DFT results

Crystal, Space group, System, Functional, Remark, Result
WF6 at bare θ-TaN(0001) with Ta termination, -, "intact molecule, surface coverage 1.12 nm^-2", r2SCAN+rVV10, "the surface is metastable, as it has a lower form; at best metastable, as a reacted form is lower in r2SCAN+rVV10", deformation energy of the surface 0.29 eV; deformation energy of the adsorbate 3.49 eV; interaction energy of the deformed adsorbate and surface -6.78 eV; nonlocal dispersion term of the adsorption energy -0.50 eV
pristine Ru(0001), -, "band of the antisymmetric C-H stretch of CH3 bonded to C (2 modes per cell) at the reacting site before the step Et* + H* → C2H6 (earlier: C2H6 dissociates at a bond to H), simulation cell of 1.0 nm²", DFT-PBEsol, -, mean length of the stretching bonds 1.102 Å
molybdenum mononitride, Pnma, "Ru_N, chemical potentials bounded by the elemental phases or spontaneous vacancy formation, competing compounds not considered", optB86b-vdW on r2SCAN geometries, "not checked against measurements; the perfect host can distort, which makes this less sure", "solution energy (Mo-rich, Ru from bulk Ru) 5.77 eV; solution energy (N-rich, Ru from bulk Ru) 6.84 eV"
wurtzite gallium nitride, -, "Ti_i, net magnetization 0 μB (q = +4), 1 μB (q = +3)", DD-r2SCAN, "an unsure charge correction; from an extrapolated curve; such barriers missed their lab check, and real ones can be far lower", classical capture barrier from the configuration-coordinate curves (electron capture at charge +4) 1.41 eV
"Y,Si-codoped polar orthorhombic (Pca2_1) HfO2 with Y on 6.25% and Si on 3.12% of the cation sites and compensating vacancies on 1.56% of the O sites", -, "σ = 0, single SQS configuration, Hf29Y2SiO63", DFT-r2SCAN, not checked against measurements, lattice constant a 5.256 Å; lattice constant b 5.049 Å; lattice constant c 5.081 Å
porous OSG low-k dielectric (SiCOH) with Si:CH3 = 3:2 (represented by Si27C18O45H54), -, "one HCl molecule, most favorable site in one cell, center to nearest glass atom 2.74 Å before insertion, shortest contact after insertion 1.79 Å for H–O", rev-vdW-DF2 on r2SCAN+rVV10 geometries, not checked against measurements; the glass is a bond-switching model, "solution energy (from the free gas, negative if bound) -0.44 eV"
gaseous HfBr3, -, name: hafnium tribromide, ωB97M-V without VV10//ωB97X-D3(BJ), -, dipole moment 0.00 D
hydroxylated m-HfO2(-111) with terminal and bridging OH coverages of 2.3 and 2.3 nm⁻², -, "O atom (bonded to C and Si, and to Hf of the surface; one of 2 alike) of intact adsorbed SiPh(OMe)3, areal coverage of 0.76 per square nanometer", PBEsol ΔSCF on r2SCAN+rVV10 geometries, not checked against measurements, core-level O 1s binding-energy shift (relative to O bonded to C and Si in gaseous SiPh(OMe)3) -0.25 eV
ClF3 adsorbed on bare Rh(111), -, "coverage 1.01 per nm², reacted: split into Cl (on Rh) and 3 × F (on Rh), 3 Cl-F bonds opened", vdW-DF2, the same calculation in r2SCAN+rVV10 missed its lab check, reactive adsorption energy from the gas (negative if exothermic) -7.59 eV
"dimerized (100) face of Si0.5Ge0.5 (2×1 reconstruction, every dimer atom singly H-terminated)", -, "reaction Si-H* + SiMe3(NMe2) → Si-NMe2* + SiHMe3 (SiMe3(NMe2) = (dimethylamino)trimethylsilane), 1.22 nm² supercell, gas pressure 10 Pa", transition-state theory on ωB97M-V//r2SCAN+rVV10, r2SCAN+rVV10 missed its lab check on sticking probabilities; one random arrangement of the alloy; with estimated vibrations, log10 of the rate constant of the reaction from the adsorbed state in s⁻¹ (250 °C) -2.9
"aqueous conversion of [MoO2(O2)(H2O)2] (roughly trigonal prismatic, singlet, ligand bound by 2 O) to [MoO(O2)(OH)2(H2O)2] (pentagonal bipyramidal, singlet, ligand bound by 2 O)", -, "balanced by liquid water; ligand, in any protonation state: peroxide", LC-ωPBE-D3(BJ)/SMD//B3LYP-D4 with no outer waters, not checked against measurements, standard Gibbs energy change at 25 °C 15.3 kJ/mol
scandium trialuminide, Pm-3m, "Zn_Al, chemical potentials bounded by the elemental phases or spontaneous vacancy formation, competing compounds not considered", RPBE on r2SCAN geometries, not checked against measurements, "solution energy (Al-rich, Zn from bulk Zn) 0.03 eV; solution energy (Sc-rich, Zn from bulk Zn) -0.55 eV"
Ru(0001)/a-W2C/Ru(0001) sandwich with a roughly 10 Å melt-quenched W2C layer between hcp Ru electrodes, -, "lowest-energy structure of 3 small-cell samples, stack written from bottom to top, close-packed directions parallel", LAK + Landauer transport, the same calculation in r2SCAN missed its lab check on sharp joins of pure metals; a learned potential made the glass; the film has reacted with the leads, specific resistance 2.37 fΩ m²; mean electron reflection probability 80.1 %; Landauer conductance per area 0.3380 ×10¹⁵ S/m²
P21/c monoclinic phase of HfO2 with Sn dopants occupying 6.25% of cation sites, -, "Hf30Sn2O64 SQS supercell, one configuration, matched to the polar phase's (111) plane at 0% biaxial strain, own lowest-energy orientation", r2SCAN+rVV10, the monoclinic phase is strongly distorted, mean Born effective charge of Sn 4.41 e; mean Born effective charge of Hf 5.19 e; mean Born effective charge of O -2.57 e
transformation of CH3C(O)OOH plus SiH2(OH)(SbH2) into CH3COOH plus SiH2(OH)(OSbH2) under aqueous conditions, -, "pure water as a continuum only, non-dissociated solutes at 1 mol/L", PBE0-D3(BJ)/SMD//B3LYP-D4, checked against only a few measurements, Gibbs energy of reaction at 25 °C -402.0 kJ/mol
(101) surface of α-cristobalite SiO2 with a single-silanol density of 4.9 nm⁻², -, "etch step (*O)TiF3 + HF(g) → *OH + TiF4(g) (HF breaking the last Ti-O back bond; once the site has reacted with 2 HF; Ti in place of the reacting Si atom; the site also has a dative bond to *OH), in-plane cell area of 1.63 nm²", rev-vdW-DF2//r2SCAN+rVV10, not checked against measurements, "adsorption energy before reaction (negative if bound) -0.51 eV; reaction energy (from the separated reactants to the separated products) 0.26 eV; reaction energy (from the separated reactants to the separated products, at the best site found) 0.08 eV; reaction energy (from the separated reactants to the adsorbed products, before desorption) -0.16 eV"
two-atom system of uncharged As and Ag in free space, -, "lowest electronic state found, unrestricted calculation", scalar-relativistic LDA, unlike r2SCAN's, net number of unpaired spins (0.3 Å apart) 2
amorphous In-Zn oxide (In:Zn = 1:5), -, "O atom (bonded to 1 In and 3 Zn; 3.80 Å from the defect) at an O vacancy holding two H (charge 0; as two H on metals; the missing O was bonded to 3 In; nearest metals In at 2.0 Å, In at 2.3 Å, In at 2.8 Å, Zn at 3.5 Å and Zn at 3.6 Å)", DFT-r2SCAN, not checked against measurements; a learned potential made the glass; with the core hole its sign may differ, initial-state O 1s binding-energy shift (relative to its element's mean in the defect-free film) 0.04 eV; initial-state O 1s binding-energy shift (relative to the same atom without the defect) 0.04 eV
InGaZnO4 (R3m) with Zr on 6.25% of the In sites (7.7×10²⁰ cm⁻³), -, "crystal with Ga and Zn in separate layers, periodic array of neutral dopants, at the undoped r2SCAN lattice, no spin-orbit coupling", TASK on r2SCAN geometries, the same calculation in HSE06 missed its lab check, rise of the absorption edge (undoped host with as many electrons in rigid bands) 0.922 eV; optical effective mass (undoped host with as many electrons in rigid bands) 0.402 m_e; unscreened plasma energy (undoped host with as many electrons in rigid bands) 1.62 eV
amorphous WO3 with 4.1 OH per nm² (a model of tungsten's native oxide) versus amorphous SiO2 with 4.1 OH per nm², -, "initial uptake of MoCl5 after the inhibitor bis(dimethylamino)dimethylsilane (100 Pa; a layer with a one-molecule gap in each cell wherever it stays), precursor at 10 Pa", transition-state theory on rev-vdW-DF2//r2SCAN+rVV10 (no better than guessing on published processes), "this method missed its lab check on sticking probabilities; first steps on ideal surfaces, not a film's selectivity; one patch of a glass that a learned potential made; the slab has a lower form; this approach missed its lab check on selectivity; uptake on oxidised W is rough", log10 of the uptake rate on oxidised W over that on SiO2 (250 °C) 6.9
a-InGaZnO4, -, "O atom (neighbours Ga at 1.87 Å (which has 4 O), Zn at 2.09 Å (3 O), In at 2.09 Å (6 O); 3.26 Å from the defect) at an O vacancy (charge 0; the missing O was bonded to 2 Ga and 1 Zn; nearest metals Ga at 2.3 Å, Zn at 2.7 Å, Ga at 3.1 Å, Ga at 3.2 Å and Zn at 3.5 Å)", DFT-r2SCAN, such values missed their lab check; a learned potential made the glass; includes a lasting rearrangement of the glass, quadrupole coupling C_Q of ¹⁷O 3.69 MHz; field-gradient asymmetry η 0.62
ordered Hf0.5Zr0.5O2, P21, "Na_Zr, alloy with ordered site occupancies", r2SCAN with HSE06 band edges, a charge may not be stable; the host's gap may be too narrow; the carriers probably lie mostly on the host's atoms, transition level above valence band (0/-1) 1.09 eV; transition level below conduction band (0/-1) 4.62 eV
gaseous Hthd, -, "name: 2,2,6,6-tetramethyl-3,5-heptanedione (enol)", ωB97X-D3(BJ), -, zero-point energy 8.022 eV
gas-phase reaction Cr(CO)5(SMe2) → Cr(CO)4(SMe2) + CO, -, -, a collision-limit estimate on ωB97M(2)//PBE0-D3(BJ), not checked against measurements, log10 of an upper bound on the high-pressure rate constant in s⁻¹ (200 °C) 0.2; log10 of an upper bound on the high-pressure rate constant in s⁻¹ (300 °C) 3.4; log10 of an upper bound on the high-pressure rate constant in s⁻¹ (400 °C) 5.6